| Crystal | Case | Method | Remark | Shortest distance from N to the nearest N [Å] | Shortest distance from N to the nearest O [Å] | Shortest distance from N to the nearest Mo [Å] | Shortest distance from O to the nearest O [Å] | Shortest distance from O to the nearest Mo [Å] | Shortest distance from Mo to the nearest Mo [Å] |
|---|---|---|---|---|---|---|---|---|---|
| amorphous Mo60N15O25 (a-Mo60N15O25) | liquid-quenched | DFT-PBEsol | a learned potential made the glass | 2.61 | 2.39 | 1.90 | 2.39 | 1.90 | 2.23 |